Computed values

According to HSE06 on r2SCAN geometries, a Zn atom (bonded to 4 O; 3.76 Å from the defect) at interstitial H (charge +1; as a hydroxyl; nearest metals Zn at 2.4 Å, Zn at 2.4 Å, Zn at 2.4 Å, In at 2.5 Å and In at 2.7 Å) in amorphous In-Zn oxide (In:Zn = 1:3) (remark: such values missed their lab check; a learned potential made the glass) has a ⁶⁷Zn NMR quadrupolar coupling parameter C_Q of -18.2 MHz.

At the r²SCAN level, a Zn atom (bonded to 4 O; 2.82 Å from the defect) at an O vacancy (charge 0; the missing O was bonded to 1 In, 1 Ga and 2 Zn; nearest metals Ga at 1.7 Å, Zn at 1.7 Å, In at 2.6 Å, Zn at 2.8 Å and Ga at 3.7 Å) in a-InGaZnO₄ (cooling rate 3 K/ps) (remark: such values missed their lab check; a learned potential made the glass) shows a ⁶⁷Zn NMR quadrupolar coupling parameter C_Q of 34.2 MHz and a ηQ of 0.50.